Simulation summary

| Formula | Space group | System | Theory | Remark | Result |
|---|---|---|---|---|---|
| ZrTi3Si8 | Amm2 | neutral Ti vacancy (site 2 of 2), 36-atom cell | r²SCAN+SOC | - | N(E) within ~0.4 eV of EF 0.244 states/eV per atom |
| Heusler VFe2Al | - | Zn_Fe, 1 in 16 | PW91 | - | N(E) within ~0.4 eV of EF 0.360 states/eV per atom |
| Fe4HfMnO8 | F-43m | - | DFT-r2SCAN | not the ground state | N(E) within ~0.4 eV of EF 0.565 states/eV per atom; spin polarization near the Fermi level -68.37 %; maximum local spin moment 4.455 Bohr magnetons |
| cubic rhenium(VI) oxide | Pm-3m, no. 221 | - | DFT-r2SCAN | doubtful: the k-mesh, or the interpolation on it, may be too coarse | N(E) within ~0.4 eV of EF 0.245 states/eV per atom |